Within LAK on r2SCAN geometries, an O atom (bonded to 2 In and 2 Zn; 2.86 Å from the defect) at an O vacancy holding two H (charge +2; as one H on metal and a hydroxyl; the missing O was bonded to 1 In and 3 Zn; nearest metals Zn at 1.9 Å, In at 1.9 Å, Zn at 2.0 Å, Zn at 3.1 Å and Zn at 3.2 Å) in low-density non-crystalline InGaZnO4 (mass density 4.75 g/cm³) (remark: such values missed their lab check; a learned potential made the glass) is found to have a ¹⁷O C_Q of -2.37 MHz.